First-principles data

Calculations on interstitial O near the interfaces of Hf$_{0.5}$Zr$_{0.5}$O$_2$ over SiO$_2$ on Si(001) (1.9 Å into the amorphous Hf0.5Zr0.5O2 from interface 3, the second interface of SiO2 with Hf0.5Zr0.5O2, bonded to 1 Hf + 1 O + 1 Zr at charge 0, bonded to 1 Hf + 1 Zr at charge -2) with HISS (remark: one site in one model; shallow levels aren't counted; includes a wider rearrangement of the stack; the defect moves or rebonds away from this site; its depth differs with its charge) yield a stable defect charge state q from VBM to CBM of Si of -2 e.
Calculations on a Si dangling bond (backed by two O and one Si) with added Cl near the interface of SiO2 on Si(001) (model 2) (0.9 Å into the amorphous SiO2 from interface 1) with r²SCAN (remark: one site in one model; shallow levels aren't counted; a lower structure may be missing) yield a stable defect charge state q from VBM to CBM of Si of 0.00 e.
Calculations on a Si dangling bond (backed by three Si) with added OH near the interface of HfSiO4 on Si(001) (0.6 Å into the Si from interface 2, the lower (001) face of Si against HfSiO4) with HSE06 (remark: one site in one model; shallow levels aren't counted; a lower structure may be missing; its depth differs with its charge) yield a stable defect charge state q from VBM to CBM of Si of 0.00 e.
Calculations on Al on Si's site near the interface of Si4O5N2 on Si(001) (1.5 Å into the amorphous Si4O5N2 from interface 2, at a site bonded to 1 N + 3 O) with TASK (remark: one site in one model; shallow levels aren't counted) yield a stable defect charge state q from VBM to CBM of Si of -1 e.